DFT results

Task: estimate the GGA-PBE result for KLaTi2O6 [P4/mmm] (remark: without LO-TO splitting).
Answer: highest-frequency Γ mode without LO–TO splitting 707 1/cm

Task: estimate the PET-OMAD-S (machine-learned potential) result for MgCdIn4Te8 [F-43m] (remark: without LO-TO splitting).
Answer: highest-frequency Γ mode without LO–TO splitting 229 1/cm

Task: estimate the PBE+D3 result for Ag1 Al2 Cu1 S4 [I-4, no. 82] (remark: without LO-TO splitting).
Answer: highest-frequency Γ mode without LO–TO splitting 454 1/cm

Q: What does PET-MAD-S 1.6 (machine-learned potential) give for As1 Mg2 Rb1 S1 [I-4m2, no. 119] (constrained to the RbCd2AsS lattice) (remark: without LO-TO splitting)?
A: The highest-frequency Γ mode without LO–TO splitting is 343 1/cm.